Calculated properties

an O vacancy near the interface of orthorhombic Hf0.5Zr0.5O2(100) on amorphous Al2O3, 3.3 Å into the orthorhombic Hf0.5Zr0.5O2 from interface 1, at a site bonded to 1 Hf + 2 Zr / HISS (remark: one site in one model; a metastable level in HSE06; the same calculation in HSE06 missed its lab check) / trap level Et(0/-1) referenced to EV of orthorhombic Hf₀.₅Zr₀.₅O₂: 5.96 eV / trap level Et(-1/-2) referenced to EV of orthorhombic Hf₀.₅Zr₀.₅O₂: 5.92 eV